Simulation summary

TaAgO<sub>3</sub> (#221) by LDA (VWN) => calculated smallest direct gap 2.141 eV
zinc-blende ZnPo by B3PW91 => calculated smallest direct gap 0.741 eV
SrBaO4 (C2/m) by HSE06 => calculated smallest direct gap 4.075 eV
Al<sub>2</sub>Li<sub>2</sub>SiS<sub>6</sub> (#9), lattice parameters set to Li<sub>2</sub>Ga<sub>2</sub>SiS<sub>6</sub> values by HSE06 => calculated smallest direct gap 4.029 eV, hole mass (harmonic mean over directions) 0.962 m_e
C3F3BrN2S3 (P21/m), on the lattice of C3H3BrN2S3 by HSE06+D3(BJ) => calculated smallest direct gap 2.401 eV
SnInZnN<sub>3</sub> (#9) by HSE06 => calculated smallest direct gap 1.121 eV, hole mass (harmonic mean over directions) 0.340 m_e
C<sub>3</sub>Si (#51), (001)-plane biaxial strain: +4.5%, cell clamped out of plane by HSE06 => calculated smallest direct gap 1.787 eV, energy relative to the unstrained cell 65.65 meV/atom, mean in-plane stress, positive in tension 27.06 GPa
TaLaO<sub>4</sub> (#61) by B3LYP => calculated smallest direct gap 4.293 eV
Cu3AgNb4O12 (P1), at 2.5 GPa by HSE06 => calculated smallest direct gap 2.056 eV
Mg<sub>4</sub>CsSbAs<sub>2</sub> (#123) by HSE06 => calculated smallest direct gap 1.601 eV, hole mass (harmonic mean over directions) 1.145 m_e
In<sub>2</sub>ScYN<sub>4</sub> (#160), (0001) biaxial strain, ε = +2% by r²SCAN => calculated smallest direct gap 1.499 eV
Se2Cl (C2/m) by B1WC => calculated smallest direct gap 1.791 eV
Li<sub>2</sub>SrBaS<sub>2</sub>F<sub>2</sub> (#99) by HSE06 => calculated smallest direct gap 4.576 eV
PbCd3S4 (Pm), +1.5% biaxial strain in the (001) plane by HSE06 => calculated smallest direct gap 2.591 eV, hole mass (harmonic mean over directions) 0.796 m_e, energy relative to the unstrained cell 2.094 meV/atom, mean in-plane stress, positive in tension 0.898 GPa
C7H8O2Te (P-1), at 2 GPa by r2SCAN+D3(BJ) => calculated smallest direct gap 1.915 eV
C<sub>5</sub>Cl<sub>3</sub>MnO<sub>5</sub>Sn (#14), (001) biaxial strain, ε = +2% by r2SCAN+rVV10 => calculated smallest direct gap 3.862 eV